First-principles data

MoN (P6_3/mmc), (0001) biaxial strain, ε = -1% by LDA (VWN) => electronic DOS in a window of about ±0.2 eV centered on the Fermi energy 0.388 states/eV per atom
EuCoTl (Pnma) by PBE+U => highest spin moment of any atom 6.780 μB
SnWO5 (Pmc2_1) by DFT-PBEsol => density ρ 5.517 g cm⁻³, average nearest-neighbour interatomic distance 1.869 Å, cell parameter a 3.548 Å, length of lattice vector b 5.151 Å, c lattice constant 12.60 Å, mean distance d_avg of the 5 nearest atoms from the Sn site 2.027 Å
SrBiFeMnO6 (R3) by TPSS (remark: doubtful: it includes the strain energy of another functional's geometry) => formation energy -1.82 eV atom⁻¹
Ga5AlN6 (P3m1), -0.5% biaxial strain in the (0001) plane by PBEsol+D3(BJ) => computed E_gap 2.23 eV
Ga3Al5As8 (P3m1), P3m1 order with 38% unlike pairs by PW91 (remark: doubtful: it includes the strain energy of another functional's geometry) => relative energy vs. the P3m1 ordering with 25% heteroatomic pairs 0.476 meV atom⁻¹
TiSiC2 (R3m), on the lattice of ZrSiC2 by DFT-PBEsol => average nearest-neighbour interatomic distance 2.015 Å, mean distance d_avg of the 4 nearest atoms from the Ti site 2.096 Å
Ni3Cu3Al2 (R-3m) by DFT-PBEsol => electronic DOS in a window of about ±0.2 eV centered on the Fermi energy 0.518 states/eV per atom
GaB3N2As2 (P3m1) by PET-OMAD-S (machine-learned potential) => Voigt–Reuss–Hill shear modulus 66.08 GPa, polycrystalline Young's modulus (Hill) 175.4 GPa, C11 236.1 GPa, C12 177.4 GPa, C13 62.95 GPa, C33 453.4 GPa
ordered Mg0.5Zn0.5O (P-4m2) by DFT-r2SCAN => electron effective mass m* 0.29 m₀
Zn3O2Te (Imm2) by MACE-MPA-0 (machine-learned potential) => frequency of the lowest Γ-point optical mode (negative values denote imaginary frequencies) 74.49 cm⁻¹
In3AlN3Sb (Pmm2) by r²SCAN+rVV10 => electronic DOS in a window of about ±0.2 eV centered on the Fermi energy 0.118 states/eV per atom